Q: What does r²SCAN+rVV10 give for CsTlGeS3 (P-1)?
A: The effective hole mass along a direction 9° from the a axis is 0.84 m_e, the hole effective mass at 10° from the normal to the ab plane is 2.0 m_e and the mh* (8° from b*) is 2.3 m_e.